First-principles data

CuIr (Pm3̄m) / revTPSS (remark: doubtful: it includes the strain energy of another functional's geometry) / formation enthalpy: 0.32 eV per atom